Calculated properties

crystal; method; equilibrium charge state at midgap [e]; most positive stable charge state [e]; stable charge state, min. [e]
a vacancy of Se beside a vacancy of Se in the same plane in free-standing monolayer 2H-WSe2; dielectric-dependent range-separated hybrid r2SCAN; 0.00; 0.00; -1